WUC2 (space group Pnma) was studied in PBE, where its volume equals 12.6 Å³/atom.
Mg2Ba4O3N2 (space group P-3m1) was studied in a learned potential, which relaxed it where DFT didn't, where its volume, as a learned potential alone relaxes it equals 18.50 Å³ per atom, its formation energy, as a learned potential alone relaxes it equals -1.885 eV per atom and its energy above rivals, as a learned potential alone relaxes it equals 33 meV per atom.
Within r²SCAN+rVV10, TiCCl4F4 (space group P-1) is found to have a density of 2.34 g/cm³ and a cohesive energy of 4.07 eV/atom.
Cu2BaO2 (space group Cmcm) was studied in r2SCAN, where its density equals 5.91 g/cm³, its energy above competing phases equals 18 meV/atom and its cohesive energy equals 4.58 eV/atom.